First-principles data

antipolar orthorhombic (Pbca) Hf0.5Zr0.5O2 with Ga on 18.8% of the cation sites and compensating vacancies on 4.69% of the O sites, stress-free, one quasi-random Hf13Zr13Ga6O61 cell
functional: r2SCAN+rVV10
remark: not checked against measurements
relative energy with respect to the ferroelectric Pca2_1 phase: -10.3 meV per formula unit

an O vacancy in amorphous InGaZnO4 (cooled at 3 K/ps), 168-atom sample no. 1
functional: HISS
remark: a learned potential made the glass; not checked against measurements; the highest saddle's energy is only estimated
long-range diffusion barrier relative to the most stable site, q = +2: 1.88 eV

decomposition of adsorbed cyclo[C(CCO)CCHCHCH] to adsorbed cyclo[C(C)CCHCHCH] and adsorbed CO on Rh(211)
functional: optB88-vdW//rev-vdW-DF2
remark: the same calculation in rev-vdW-DF2 missed its lab check
activation energy (E_a) relative to the adsorbed reactant state: 0.41 eV

Co native oxide surface model: wurtzite CoO(0001), 5.7 OH/nm², all bridging, butylphosphonic acid adsorbed, surface cell area 1.40 nm²
functional: transition-state theory on optB88-vdW//r2SCAN+rVV10
remark: not checked against measurements; this method nearly closes the oxide's gap
activation energy of non-dissociative desorption at 250 °C (Arrhenius): 1.99 eV
150 °C rate constant for desorption as the intact molecule, as log10(k/s⁻¹): -2.8
250 °C rate constant for desorption as the intact molecule, as log10(k/s⁻¹): 1.8
350 °C rate constant for desorption as the intact molecule, as log10(k/s⁻¹): 4.8
450 °C rate constant for desorption as the intact molecule, as log10(k/s⁻¹): 7.1

substitutional N on one Si site 4.4 Å below the Si-terminated (112) surface of tetragonal WSi2, N shifts off the site during geometry optimization
functional: BEEF-vdW on rescaled rev-vdW-DF2 geometries
remark: the same calculation in rev-vdW-DF2 missed its lab check on pure metals
substitutional incorporation energy (N source: gaseous NH3 minus 3/2 H2, Si sink: crystalline Si): 4.23 eV

Ta3Be2 [P4/mbm], (110) single crystal, in-plane transport perpendicular to [001], fully diffuse surface scattering (p = 0)
functional: r2SCAN + a Boltzmann size-effect model
remark: not checked against measurements; its bulk resistivity comes from a calculation that missed its lab check; the phonons aren't converged
square-wire resistivity at 295 K and 5 nm linewidth: 58.0 micro-ohm cm
square-wire resistivity at 295 K and 10 nm linewidth: 47.8 micro-ohm cm
square-wire resistivity at 295 K and 20 nm linewidth: 42.9 micro-ohm cm

clean W(110), inhibitor layer of methoxytrimethylsilane (bound by SiMe3(OMe) → SiC4H11O* + ½ H2), surface cell area 1.48 nm²
functional: optB88-vdW//r2SCAN+rVV10
remark: r2SCAN+rVV10 missed its lab check on layers' densities and losses; a molecule has in effect broken
differential reaction energy per molecule between coverages of 1.3 and 2 nm⁻²: -1.50 eV
differential reaction energy per molecule between coverages of 2 and 2.7 nm⁻²: -0.61 eV
differential reaction energy per molecule between coverages of 2.7 and 3.4 nm⁻²: 1.30 eV

Al(NMe2)3 adsorbed on amorphous Al2O3 with 7.2 OH per nm², coverage 0.90 per nm², reacted: AlC6H19N3 (with H from the surface, on Al and O)
functional: HSE06-D3//r2SCAN+rVV10
remark: not checked against measurements; one small patch, and a learned potential made the glass; counts from the monomer, though the vapour can be largely dimers; the surface is metastable, as it has a lower form; other products may be lower
reactive adsorption energy relative to the gas-phase molecule (negative = exothermic): -3.39 eV

gas-phase ion-pair formation e⁻ + C6H5Cl → C6H4Cl⁺ (SMILES Clc1[c]cccc1) + H⁻ + e⁻, parent molecule: chlorobenzene
functional: PBE0-D3(BJ)//ωB97X-D3(BJ)
remark: not checked against measurements
thermochemical threshold at 0 K: 12.84 eV

4H-SiC [P63mc], interstitial B, 4H polytype, charge +1, no free-carrier scattering, 1e20 defects/cm³, averaged over directions
functional: PBEsol (partly with r2SCAN force constants) + T-matrix and Boltzmann transport
remark: the same calculation in r2SCAN missed its lab check on dopants that give free carriers; the defect's scattering is probably a little low; from a small supercell, whose images affect the defect strongly
κ_ph at 300 K for a 20 nm phonon-boundary scattering length: 24.8 W m-1 K-1
κ_ph at 300 K for a 100 nm phonon-boundary scattering length: 56.1 W m-1 K-1
κ_ph at 300 K for a 1000 nm phonon-boundary scattering length: 126 W m-1 K-1

Li-Ti co-doped wurtzite AlN with 4.17% Li and 8.33% Ti on the cation sites, no applied stress, one SQS realization with cell contents Al42Ti4Li2N48
functional: HSE06
remark: this method missed its lab check
calculated band gap E_g (counting any defect levels): 3.51 eV

AlB2-type NbB2 [P6/mmm]
functional: rev-vdW-DF2
remark: not checked against measurements
heat of formation at 298 K from harmonic phonons: -0.742 eV atom⁻¹

CoSi [P213], hydrogen in an interstitial position (H_i)
functional: PBEsol + defect scattering theory
remark: not checked against measurements; only the initial slope, as a whole at.% may add far less; may not be converged with the cell's size
Δρ_0/c in the dilute limit: 44.0 μΩ cm per at.%

ionization of the monoanion [NbOF4(H2O)]⁻ to the dianion [NbOF4(OH)]²⁻ and H⁺ in aqueous media
functional: DLPNO-CCSD(T)/CBS//B3LYP-D4 plus ωB97M-V/SMD solvation with no outer waters and a literature proton hydration energy
remark: the same calculation in ωB97M-V/SMD missed its lab check; the method's mean absolute error on like measurements is 4.4 log units
pK_a at 25 °C: 11.9

Si(001)-(2×1) surface covered with adsorbed hydrogen, band of the Ge-H stretch of GeH2 bonded to two Si (the lower in wavenumber of 2 such; one mode per cell) at the reacting site before the step H* + H* → H2(g) (with one atom from each of two neighbouring top atoms that aren't dimerised (SiH-H and GeH-H); each site atom also has an outer H), 2.4 nm² surface cell
functional: r2SCAN+rVV10
mean internuclear distance r of the bonds taking part in the stretch: 1.538 Å
interatomic force constant along the bond axis, from the Cartesian Hessian: 14.9 eV/Å²

chlorine-on-oxygen substitutional defect in amorphous indium-gallium-zinc oxide (In:Ga:Zn molar ratio of 1:3:2), site mean
functional: HISS
remark: a learned potential made the glass; not checked against measurements
incorporation energy of ½Cl2 into the O vacancy (initial charge 0, final charge +1, Fermi energy at the CBM, negative if exothermic): -0.85 eV
incorporation energy of ½Cl2 into the O vacancy (initial charge +2, final charge +1, Fermi energy at the CBM, negative if exothermic): -2.26 eV

NiAl(110) with 6.5 Cl per nm² on its terrace, etch step *AlCl + *Cl → AlCl2(g) (the Al is an adatom, and takes Cl from the terrace), 0.92 nm² cell
functional: r2SCAN+rVV10
remark: not checked against measurements
activation energy E_a: 0.11 eV
E_TS − E_products(ads): 0.24 eV

Ta2N [P-31m], silver in an interstitial position (Ag_i)
functional: optB86b-vdW on r2SCAN geometries
remark: not checked against measurements
heat of solution of Ag from bulk silver: 7.51 eV

amorphous indium gallium oxide (In:Ga = 3:1 in atomic ratio) with interstitial hydrogen, 180-atom model no. 6
functional: HSE06
remark: a learned potential made the glass; the activation energy is too high, to judge by measurements
long-range diffusion barrier relative to the most stable site, q = +1: 1.06 eV

aqueous [HfCl4(OH)2]²⁻, octahedral, singlet
functional: ωB97M-V/SMD//B3LYP-D4 with no outer waters
lowest Hf–Cl bond order (Wiberg): 0.60
highest Wiberg bond index (WBI) between Hf and Cl: 0.63
WBO(Hf–OH): 0.82

reaction TiCl2(OH)2(g) + e⁻ → TiCl2(OH)⁺(g) + OH⁻(g) + e⁻
functional: CCSD(T)//ωB97X-D3(BJ)
remark: not checked against measurements; some of this molecule's thresholds have a large triples correction
thermochemical threshold at 0 K: 11.18 eV

CsCl-type LuPd [Pm-3m], r2SCAN structure
functional: LAK
mean Fermi velocity v_F: 8.95 ×10⁵ m/s

L21 Ni2HfGa, structure optimized with r2SCAN
functional: HSE06
ρ₀λ figure of merit in the constant-mean-free-path approximation: 11.5 ×10⁻¹⁶ Ω m²

clean Mo(110), iodoethane adsorbed, surface cell area 1.12 nm²
functional: optB88-vdW//r2SCAN+rVV10
remark: not checked against measurements
adsorption energy for molecular (undissociated) adsorption, negative if favorable: -1.40 eV